DFT results

Al2O3 on Al0.25Ga0.75N(0001), Ga atom (bonded to 1 O at 1.93 Å and 3 N at 1.94 to 1.95 Å; bonded to the added O; 1.6 Å into the Al0.25Ga0.75N from the interface at the N face (000-1) of Al0.25Ga0.75N) at an N dangling bond (backed by three Ga) with O in place of the N (charge 0; 1.2 Å into the Al0.25Ga0.75N from the interface at the N face (000-1) of Al0.25Ga0.75N) in a stack by HSE (remark: one small model of the interface; the glass has partly ordered) → intrinsic-atomic-orbital (IAO) charge of Ga (ground state) 0.92 e